First-principles data

- SnCr₂K₂O₆ (C2/m): r2SCAN+U effective mass of electrons 2.50 m_0
- NaCuBr4 (P21/c): r2SCAN+rVV10 effective mass of electrons 0.99 m_0
- 51R-carborundum: r2SCAN effective mass of electrons 0.51 m_0 [observed: SiC (α, P63mc): electron mass = 0.6 m_e (averaged effective mass)]
- HgKSbS₃ (C2/c): r2SCAN+rVV10 effective mass of electrons 0.60 m_0
- PuBrCl3 (Cmcm): r2SCAN+rVV10 effective mass of electrons 3.60 m_0
- Y2Ag2USe6 (P-1): r2SCAN+rVV10 effective mass of electrons 2.80 m_0
- Ga₂NiGeO₆ (C2/c): r2SCAN+U effective mass of electrons 0.30 m_0
- AcVO4 (I41/amd): r2SCAN effective mass of electrons 1.30 m_0
- Ag₂SrTe₂ (C2/c): r2SCAN+rVV10 effective mass of electrons 0.39 m_0
- TiSc₃Li₃Se₈ (R-3m): r2SCAN effective mass of electrons 1.20 m_0
- Ra₃Cm₂MoO₉ (P-3m1): r2SCAN effective mass of electrons 1.40 m_0
- V₂PaTl₃Te₆ (C2/m): r2SCAN+rVV10 effective mass of electrons 34.00 m_0